Simulation summary

harmonic transition-state theory on RPBE//rev-vdW-DF2 gives the reaction MoO2(acac)2* → MoO2(CH3C(O)CHC(CH2)O)(acac)* + H* on Mo(321) precovered with 7.8 O per nm² (1.67 nm² cell, acac: acetylacetonate) (remark: may be too fast, as any rise to the separated fragments isn't counted) a log10 of the forward rate constant in s⁻¹ (200 °C) of -3.8, a log10 of the forward rate constant in s⁻¹ (300 °C) of -1.2, a log10 of the forward rate constant in s⁻¹ (400 °C) of 0.6 and a log10 of the reaction probability per collision from the gas (300 °C, if the layer doesn't block it) of -15.0.
harmonic transition-state theory on RPBE//rev-vdW-DF2 gives the reaction CH3CH2I* → C2H5* + I* on Ru(0001) precovered with 5.9 CH3 per nm² (1.02 nm² cell) a log10 of the forward rate constant in s⁻¹ (200 °C) of 12.1, a log10 of the forward rate constant in s⁻¹ (300 °C) of 12.4, a log10 of the forward rate constant in s⁻¹ (400 °C) of 12.6 and a log10 of the backward rate constant in s⁻¹ (300 °C, per site at unit coverages) of 3.7.
harmonic transition-state theory on RPBE//rev-vdW-DF2 predicts that the dissociation of adsorbed PH3 into adsorbed PH2 and H on the Al/Ru-terminated RuAl(110) surface (remark: the saddle is mainly another motion than the bond's breaking) has a log10 of the forward rate constant in s⁻¹ (200 °C) of 10.7, a log10 of the forward rate constant in s⁻¹ (300 °C) of 10.9, a log10 of the forward rate constant in s⁻¹ (400 °C) of 11.0, a log10 of the backward rate constant in s⁻¹ (300 °C, per site at unit coverages) of 3.8 and a log10 of the reaction probability per collision from the gas (300 °C) of 0.0.
harmonic transition-state theory on optB88-vdW//rev-vdW-DF2 gives the surface reaction CHCCCHO_ads → CHCCCH_ads + O_ads on single-crystal Ir(100) (remark: the same calculation in rev-vdW-DF2 missed its lab check on barriers) a log10 of the forward rate constant in s⁻¹ (200 °C) of 2.0, a log10 of the forward rate constant in s⁻¹ (300 °C) of 4.0, a log10 of the forward rate constant in s⁻¹ (400 °C) of 5.3 and a log10 of the backward rate constant in s⁻¹ (300 °C, per site at unit coverages) of -0.1.
harmonic transition-state theory on optB88-vdW//rev-vdW-DF2 gives the reaction Rh(CH2CHCH2)(CO)2* → Rh(CH2CHCH2)(CO)* + CO* on Rh(111) precovered with 6.0 NH per nm² (1.01 nm² cell) (remark: the same calculation in rev-vdW-DF2 missed its lab check on clean surfaces' barriers; the layer rearranges into a higher form than its reference, and a lower one may exist; may be too fast, as any rise to the separated fragments isn't counted) a log10 of the forward rate constant in s⁻¹ (200 °C) of 11.5, a log10 of the forward rate constant in s⁻¹ (300 °C) of 11.8, a log10 of the forward rate constant in s⁻¹ (400 °C) of 12.0 and a log10 of the reaction probability per collision from the gas (300 °C, if the layer doesn't block it) of 0.0.
harmonic transition-state theory on optB88-vdW//rev-vdW-DF2 gives the surface reaction AlI3(ads) → AlI2(ads) + I(ads) on Al/Ni-terminated NiAl(110) initially covered with PF3 at 3.2 per nm² (0.94 nm² cell) (remark: the same calculation in rev-vdW-DF2 missed its lab check on clean surfaces' barriers; it may split as it lands; the saddle has no imaginary mode on a rigid slab; the layer rearranges into a higher form than its reference, and a lower one may exist; an earlier saddle may be higher; may be too fast, as any rise to the separated fragments isn't counted) a log10 of the forward rate constant in s⁻¹ (200 °C) of 11.5, a log10 of the forward rate constant in s⁻¹ (300 °C) of 11.6 and a log10 of the forward rate constant in s⁻¹ (400 °C) of 11.7.
harmonic transition-state theory on rev-vdW-DF2 gives the surface reaction Si2H6(ads) → SiH3SiH2(ads) + H(ads) on Ni/Si-terminated NiSi(111) initially covered with CH2CHCH2 at 1.7 per nm² (1.16 nm² cell) (remark: this method missed its lab check on clean surfaces' barriers; an adsorbed state may be short-lived; it may split as it lands) a log10 of the forward rate constant in s⁻¹ (200 °C) of 11.3, a log10 of the forward rate constant in s⁻¹ (300 °C) of 11.3 and a log10 of the forward rate constant in s⁻¹ (400 °C) of 11.3.
harmonic transition-state theory on RPBE//rev-vdW-DF2 predicts that EtCp ligand dissociation, Al(N(CH3)2)2(EtCp)* → Al(N(CH3)2)2* + (EtCp)*, on the Al-terminated Ni2Al3(10-11) surface (remark: an adsorbate's ring lies on the surface, and has nearly left its metal) has a log10 of the forward rate constant in s⁻¹ (200 °C) of 7.7, a log10 of the forward rate constant in s⁻¹ (300 °C) of 8.7 and a log10 of the forward rate constant in s⁻¹ (400 °C) of 9.4.